First-principles data

| Formula | Case | Method | Remark | Ti Bader charge (ground state) [e] | Final-state partial charge on Ti from Bader analysis, including the charge of the core hole [e] |
|---|---|---|---|---|---|
| hydroxylated anatase TiO₂(001) surface (4.7 terminal OH/nm²) | surface Ti atom (bonded to 5 O, and to N of the adsorbate; 1.5 Å below the adsorbate-free surface's top heavy atom) beside intact adsorbed imidazole, adsorption density 0.78 nm⁻² | r2SCAN on r2SCAN+rVV10 geometries | the real surface's full reconstruction is left out | 2.33 | 2.12 |